Simulation summary

r2SCAN+rVV10 with HSE06 band edges run on MoSi2 (101) (I4/mmm) contact to PbTiO3 (100) (P4mm) (remark: this method failed a lab check: a barrier's change between two metals on one substrate) finished: n-SBH = 0.497 eV, p-SBH = 2.36 eV
r2SCAN+rVV10 with HSE06 band edges run on P4/mmm TiAlN2(110) [rock salt (100)] on F-43m CdSe(110), fit 2 (remark: this method failed a lab check: a barrier's change between two metals on one substrate) finished: n-SBH = -0.267 eV, p-SBH = 1.66 eV
r2SCAN+rVV10 with HSE06 band edges run on Na (100) (Im-3m) contact to LaN (100) (Fm-3m) (remark: this method failed a lab check: a barrier's change between two metals on one substrate) finished: n-SBH = -0.494 eV, p-SBH = 1.14 eV
r2SCAN+rVV10 with HSE06 band edges run on Bi (0001)/rock salt-structured KBr (110) interface finished: n-SBH = 2.68 eV
r2SCAN+rVV10 with HSE06 band edges run on Pm-3m ScPt3(111) on P3121 AlAsO4(0001) (remark: this method failed a lab check: a barrier's change between two metals on one substrate) finished: n-SBH = 1.74 eV, p-SBH = 4.50 eV
r2SCAN+rVV10 with HSE06 band edges run on W (110)/zircon-structured ZrSiO4 (101) interface finished: n-SBH = 2.22 eV
r2SCAN with HSE06 band edges run on ScSi/SiGe (110) stack finished: n-SBH = 0.758 eV, p-SBH = 0.276 eV
r2SCAN+rVV10 with HSE06 band edges run on monolayer SnS2 on Cd(10-10) (remark: this method failed a lab check: a barrier's change between two contacts, against spectra) finished: n-SBH = 0.142 eV, p-SBH = 2.32 eV
r2SCAN+rVV10 with HSE06 band edges run on Cu (100) (Fm-3m) contact to PdS2 (001) (Pbca) (remark: this method failed a lab check: a barrier's change between two metals on one substrate) finished: n-SBH = 0.297 eV, p-SBH = 0.609 eV
r2SCAN+rVV10 with HSE06 band edges run on Sb2Te (0001) (P-3m1) contact to MgSe (100) (Fm-3m) (remark: this method failed a lab check: a barrier's change between two metals on one substrate) finished: n-SBH = 1.55 eV, p-SBH = 0.986 eV
r2SCAN+rVV10 with HSE06 band edges run on monolayer SnSe on Sb(01-12) (remark: this method failed a lab check: a barrier's change between two contacts, against spectra) finished: n-SBH = 0.849 eV, p-SBH = 0.696 eV
r2SCAN+rVV10 with HSE06 band edges run on LaZn (100) (Pm-3m) contact to BaTiO3 (100) (Amm2) (remark: this method failed a lab check: a barrier's change between two metals on one substrate) finished: n-SBH = 0.200 eV, p-SBH = 3.32 eV
r2SCAN+rVV10 with HSE06 band edges run on Sc3InN (100) (Pm-3m) contact to SiO2 (01-11) (P3221) (remark: this method failed a lab check: a barrier's change between two metals on one substrate) finished: n-SBH = 2.12 eV, p-SBH = 5.75 eV
r2SCAN+rVV10 with HSE06 band edges run on Nb (110) (Im-3m) contact to HfSiO4 (110) (I41/amd) (remark: this method failed a lab check: a barrier's change between two metals on one substrate) finished: n-SBH = 1.95 eV, p-SBH = 5.34 eV
r2SCAN+rVV10 with HSE06 band edges run on C (0001) (P63/mmc) contact to SrGeTeO6 (0001) (P312), lattice match 3 (remark: this method failed a lab check: a barrier's change between two metals on one substrate) finished: n-SBH = 3.96 eV, p-SBH = 1.29 eV
r2SCAN with HSE06 band edges run on La/InAs (100) stack (remark: this method failed a lab check: a barrier's change between two contacts on one III–V crystal; this method failed a lab check: a barrier's change between two nitrides or other such compounds on Si or Ge) finished: n-SBH = -0.827 eV, p-SBH = 1.08 eV